First-principles data

| Formula | Symmetry | Case | Theory | Remark | Result |
|---|---|---|---|---|---|
| ScBN2 | P-6m2 | on the lattice of AlBN2 | optB88-vdW | - | density of states N(E) averaged over approximately EF ± 0.2 eV 0.370 states/eV per atom |
| TlSr2AsCl2 | P-6m2 | - | revPBE | - | density of states N(E) averaged over approximately EF ± 0.2 eV 0.654 states/eV per atom |
| Ti2TaMoSi4 | Pmm2 | - | MS2 | - | density of states N(E) averaged over approximately EF ± 0.2 eV 0.406 states/eV per atom |
| inverse perovskite Sc3InC | - | - | WC | doubtful | density of states N(E) averaged over approximately EF ± 0.2 eV 0.158 states/eV per atom |
| FeIrMn2 | Fm-3m | +0.5% uniaxial strain along [001] | DFT-PBEsol | - | density of states N(E) averaged over approximately EF ± 0.2 eV 0.955 states/eV per atom; average Fermi velocity 2.952 10⁵ m/s; spin polarization ratio near the Fermi energy 80.73 %; maximum atom-resolved spin moment 2.693 Bohr magnetons |
| CuInSi | I4mm | - | rev-vdW-DF2 | doubtful | density of states N(E) averaged over approximately EF ± 0.2 eV 0.432 states/eV per atom; average Fermi velocity 10.22 10⁵ m/s |
| HoB2 | P6/mmm | -2% biaxial strain in the (0001) plane | DFT (r2SCAN) | doubtful | density of states N(E) averaged over approximately EF ± 0.2 eV 0.335 states/eV per atom; spin polarization ratio near the Fermi energy -8.24 % |
| Pt3SSe5 | R3 | under biaxial strain of -3% in the (0001) plane | DFT-PBE | doubtful | density of states N(E) averaged over approximately EF ± 0.2 eV 0.158 states/eV per atom |